DFT results

formula & system & functional & mean length of the O-W bonds to the surface [Å] & mean length of the P-W bonds to the surface [Å] & mean length of the C-W bonds to the surface [Å] & mean Bader charge of a molecule's largest adsorbed fragment [e] & change in the cell's dipole moment from the uninhibited surface (positive if its positive end points outward) [e Å] \\
\hline
bare tungsten(110) & full inhibitor layer of phenylphosphonic acid (bound by PhPO3H2 → PC6H6O3* + ½ H2), 1.48 nm² cell, 2.0 molecules per nm² & r²SCAN+rVV10 & 2.12 & 3.07 & 2.43 & -2.00 & 1.16 \\